With RPBE at r2SCAN's lattice, we obtain for a defect pair of C replacing O and Li in an interstitial position in α-quartz SiO<sub>2</sub> (charge 0, C1 symmetry, local vibrational mode: the highest of 2 found about its light atoms, in a phonon gap) (remark: its lab check passed, but had no case like this; further local modes may be missing) a harmonic wavenumber of 956 cm-1.
With PBEsol, we obtain for the band of the bend of SiH bonded to three Si (8 modes per cell) at the reacting site before the step Si-H* + MoO2Cl2 → Si-MoO2Cl* + HCl on Si(111), with one H on each top Si atom (1.2 nm² cell) a harmonic wavenumber (intensity-weighted mean) of 591 cm-1.
With r2SCAN+rVV10, we obtain for a gain peak (mostly the O-H stretch of hydrogen-bonded OH bonded to two Al) in the infrared difference spectrum (after less before, reacting groups only, field normal to the surface, 20 cm-1 line width) of the step O-MoF5* + H2O → O-MoF4(OH)* + HF (earlier: MoF6 binds at O-H and loses F as HF) on hydroxylated α-Al<sub>2</sub>O<sub>3</sub>(0001) (15.3 bridging OH/nm²) (1.4 nm² per periodic cell) (remark: such values missed their lab check in r2SCAN+rVV10; the product may have lower forms) a harmonic wavenumber of 3746 cm-1.
Calculations on interstitial N next to interstitial N in wurtzite GaN in P63mc (charge +2, Cs symmetry, local vibrational mode: the highest of 8 found about its light atoms, shared by the defect's N and N) with HSE06 at r2SCAN's lattice (remark: the defect has a further local mode, which wasn't calculated) yield a harmonic wavenumber of 1496 cm-1.
With RPBE at r2SCAN's lattice, we obtain for a defect pair of H in an interstitial position and H in an interstitial position in β-Si<sub>3</sub>N<sub>4</sub> (charge 0, C3h symmetry, local vibrational mode: the only one, mainly a stretch of H-H) a harmonic wavenumber of 4431 cm-1.
Calculations on the band of the N-C stretch of CH3 bonded to N (the 3rd highest in wavenumber of 3 such; 2 modes per cell) at the reacting site after the step N-H* + Hf(NEtMe)4 → N-Hf(NEtMe)3* + HNEtMe on AlN(10-10), with one NH2 on each top Al and one H on each top N (0.9 nm² cell) with r2SCAN+rVV10 (remark: noisy force constants; the product may have lower forms) yield a harmonic wavenumber (intensity-weighted mean) of 995 cm-1.
With RPBE at r2SCAN's lattice, we obtain for a defect pair of C replacing O and Ta replacing Hf in m-HfO<sub>2</sub> (charge -2, at a 4-fold site of O, C1 symmetry, local vibrational mode: the only one) (remark: its lab check passed, but had no case like this; may lie within the host's longitudinal optical band) a harmonic wavenumber of 838 cm-1.
Calculations on the band of the skeletal bend at OH bonded to three In (mixed with the skeletal bend at In bonded to six O; one mode per cell) at the reacting site after the step O-H* + HfCl4 → O-HfCl3* + HCl on hydroxylated bixbyite In2O3(111), with 3.4 bridging OH per nm² (1.8 nm² cell) with r2SCAN+rVV10 (remark: such values missed their lab check in r2SCAN+rVV10; the product may have lower forms; less sure, as it couples to atoms that were held) yield a harmonic wavenumber of 396 cm-1 and a harmonic wavenumber with D in place of H of 382 cm-1.
Calculations on the band of the rock of GeH3 bonded to Ge (2 modes per cell) at the reacting site before the step GeH3* → GeH* + H2(g) (at two bonded surface atoms (Ge-GeH3 and Ge-H)) on Ge(110) slab with H atoms on the remaining surface sites (1.4 nm² per periodic cell) with r2SCAN+rVV10 yield a harmonic wavenumber (intensity-weighted mean) of 453 cm-1 and a harmonic wavenumber with D in place of H of 332 cm-1.
With r2SCAN, we obtain for N on O's site next to Si on Ga's site in InGaZnO4 in P2/m (Ga and Zn ordered in rows, charge +2, C1 symmetry, local vibrational mode: the 2nd highest of 3) (remark: its lab check passed, but had no case like this) a harmonic wavenumber of 889 cm-1, a harmonic wavenumber (³⁰Si in place of ²⁸Si at the defect's Si) of 877 cm-1 and a harmonic wavenumber (¹⁵N in place of ¹⁴N at the defect's N) of 886 cm-1.
With r2SCAN+rVV10, we obtain for a gain peak (mostly the umbrella of CH3 bonded to Si) in the infrared difference spectrum (after less before, reacting groups only, field normal to the surface, 20 cm-1 line width) of the step O-H* + SiMe3(NMe2) → O-SiMe3* + HNMe2 on 4H-SiC(0001) surface with each topmost Si atom terminated by one OH group (1.0 nm² per periodic cell) (remark: an idealized termination; the product may have lower forms) a harmonic wavenumber of 1276 cm-1.
Calculations on the band of the bend of AsH bonded to three Al (the lower in wavenumber of 2 such; one mode per cell) at the reacting site after the step AsH2C(CH3)3(g) → AsHC(CH3)3* + H* (at two bonded surface atoms (bare Al and bare As)) on clean AlAs(110) (1.4 nm² per periodic cell) with rev-vdW-DF2 (remark: the product may have lower forms) yield a harmonic wavenumber of 513 cm-1.
With r2SCAN, we obtain for interstitial F next to interstitial H in monoclinic ZrO2 in P21/c (charge 0, C1 symmetry, local vibrational mode: the highest of 2, mainly a stretch of O-H) (remark: the structure may be metastable in r2SCAN) a harmonic wavenumber of 3603 cm-1, a harmonic wavenumber (D in place of the defect's H) of 2620 cm-1 and a harmonic wavenumber (¹⁸O in place of ¹⁶O at an O 0.97 Å from the defect's H) of 3591 cm-1.